Within PBEsol, neutral V_{Si} (next to 6 Si, 4 Ti and 2 Zr) in Ti₃ZrSi₈ [Amm2] (supercell of 36 atoms) is found to have a density of states within about 0.4 eV of the Fermi level of 0.307 states/eV per atom.
Within LDA, Al [I4/mmm] is found to have a density of states within about 0.4 eV of the Fermi level of 0.391 states/eV per atom.
Neutral V_{Ge} (next to 4 Ge) in PbSiGe₂ [P3m1] (supercell of 32 atoms) was studied in PBEsol (remark: doubtful), where its density of states within about 0.4 eV of the Fermi level equals 0.260 states/eV per atom.
Within r²SCAN, Ge₂Sn₃ [C2/m] is found to have a density of states within about 0.4 eV of the Fermi level of 0.052 states/eV per atom.
Within PBE, neutral V_{Si} (site 1 of 2) in ScGdSi₂ [Amm2] (supercell of 28 atoms) is found to have a density of states within about 0.4 eV of the Fermi level of 0.709 states/eV per atom, a spin polarisation near the Fermi level of -11.63 %, a net spin moment of the cell of 51.74 μB and a largest spin moment on one atom of 7.042 μB.
Within PBEsol, a neutral Ir vacancy (site 1 of 2) in Ir4ZnAlB4 [C2/m] (30-atom cell) (remark: doubtful: the average over energy may be far from the value at the Fermi level itself, and can even change the other way) is found to have a density of states within about 0.4 eV of the Fermi level of 0.224 states/eV per atom.
GaAl₅In₂As₅N₃ [Pm] was studied in PBEsol, where its density of states within about 0.4 eV of the Fermi level equals 0.087 states/eV per atom and its energy of mixing from In2Ga6As5N3 and In2Al6As5N3 in the Pm structure equals -0.583 meV/atom.
PtSTe [P3m1] was studied in LDA, where its density of states within about 0.4 eV of the Fermi level equals 0.286 states/eV per atom.
Neutral V_{Au} in face-centered cubic Au (supercell of 27 atoms) was studied in PBE (remark: doubtful: the k-mesh, or the interpolation on it, may be too coarse), where its density of states within about 0.4 eV of the Fermi level equals 0.358 states/eV per atom.
Sc_{Hf} (3-fold site) in Hf₂S₂SeTe [P3m1] (doped with 12.5% scandium) was studied in r2SCAN+rVV10 (remark: doubtful: the average over energy may be far from the value at the Fermi level itself, and can even change the other way), where its density of states within about 0.4 eV of the Fermi level equals 0.102 states/eV per atom.
Within r²SCAN, Sc₂Sr₂CAs₂ [P6̄m2] is found to have a density of states within about 0.4 eV of the Fermi level of 0.354 states/eV per atom.
Sn₆AuCuZr₁₀ [P3̄1m] was studied in r2SCAN+rVV10+SOC, where its density of states within about 0.4 eV of the Fermi level equals 0.710 states/eV per atom and its energy of mixing from Zr5CuSn3 and Zr5AuSn3 in the P63/mcm structure equals -1.209 meV/atom.
Neutral V_{C} in alpha-Ta₂C [P3̄m1] (supercell of 27 atoms) was studied in PBE, where its density of states within about 0.4 eV of the Fermi level equals 0.393 states/eV per atom.
Zr₂Hf₃N₅ [C2/m] was studied in r²SCAN, where its density of states within about 0.4 eV of the Fermi level equals 0.302 states/eV per atom.
ZnMg₃Cd₈Pt₂Pd₂ [Fmm2] was studied in PBE, where its density of states within about 0.4 eV of the Fermi level equals 0.369 states/eV per atom and its energy of mixing from PdPtCd4Zn2 and PdPtCd4Mg2 in the Pmm2 structure equals -2.989 meV/atom.
Au substituting for Ni (site 2 of 2) in Ni2Si [Pnma] (12.5% Au) was studied in PBE, where its density of states within about 0.4 eV of the Fermi level equals 0.426 states/eV per atom.
Within PBE, NbTaHfC₃ [I4mm] is found to have a density of states within about 0.4 eV of the Fermi level of 0.317 states/eV per atom.
Neutral V_{O} (site 6 of 6) in Ti₃NbO₈ [Pmm2] (supercell of 24 atoms) was studied in PBEsol, where its density of states within about 0.4 eV of the Fermi level equals 0.480 states/eV per atom.
Within r²SCAN, Pb substituting for In in Heusler ScCu2In [Fm-3m] (1 in 8) is found to have a density of states within about 0.4 eV of the Fermi level of 0.305 states/eV per atom.
Within PBE, Ir₃RuO₈ [Cmmm] is found to have a density of states within about 0.4 eV of the Fermi level of 0.495 states/eV per atom.
Within PBE, Ge substituting for As in tetragonal Fe2As [P4/nmm] (25% Ge) is found to have a density of states within about 0.4 eV of the Fermi level of 0.968 states/eV per atom, a spin polarisation near the Fermi level of -53.55 %, a net spin moment of the cell of 14.2 μB and a largest spin moment on one atom of 2.473 μB.
Within PBEsol, Cl substituting for O (next to 2 Ir and 1 Ru) in RuIrO4 [Cmmm] (under -1.5% of biaxial strain in the (100) plane ({110} on the underlying tetragonal axes), 1 in 16) is found to have a density of states within about 0.4 eV of the Fermi level of 0.507 states/eV per atom.
Within PBE, Ti_{Ga} in GaInPSb [R3m] (sublattice concentration 1/7) is found to have a density of states within about 0.4 eV of the Fermi level of 0.298 states/eV per atom.
MoFeCo2P2 [P-62m] was studied in PBE, where its density of states within about 0.4 eV of the Fermi level equals 0.753 states/eV per atom, its spin polarisation near the Fermi level equals -19.95 % and its largest spin moment on one atom equals 1.818 μB.